Computed values

MACE-MPA-0 (machine-learned potential) gives Mn₂CuAgSb₂ (P4̄m2) (+1.5% biaxial (001) strain at constant perpendicular cell length) an energy relative to the unstrained cell of 2.987 meV/atom and a mean in-plane stress, positive in tension of 1.627 GPa.